DFT results

We ran DFT-PBEsol on In2AlN2As (space group P3m1, No. 156) and found that its volume per atom is 17 A^3/atom.
We ran mBJ on Ga4Al3As7 (space group C2, No. 5) (C2 site ordering, fraction of unlike pairs = 62%) and found that its harmonic average of the effective mass of holes over crystal directions is 0.238 m0.
When L12 Pt3Ag is calculated with SCAN (remark: doubtful: it includes the strain energy of another functional's geometry), the heat of formation is 0.0 eV per atom.
We ran DFT-r2SCAN on SrSn2 (space group C2/m, No. 12) and found that its heat of formation is -0.6 eV per atom.
When Rb2CuNiCl6 (space group P-3m1, No. 164) (ε_biax = -1% in the (0001) plane) is calculated with DFT-PBEsol, the spin polarisation in the vicinity of the Fermi level is -17.35 % and the largest atomic spin magnetic moment is 1.279 Bohr magnetons.
We ran MACE-MPA-0 (machine-learned potential) on SnPtS4 (space group P-4m2, No. 115) (+2% axial strain in the [001] direction) and found that its strain energy per atom is 1.411 meV per atom and its uniaxial stress σ (positive in tension) is 0.997 GPa.
We ran TPSS on AgAlSe2O8 (space group C2/m) and found that its electron effective mass m* is 0.47 m0.
When CuMn2InS4 (space group I-42m, No. 121) is calculated with DFT-r2SCAN, the heat of formation is -0.9 eV per atom.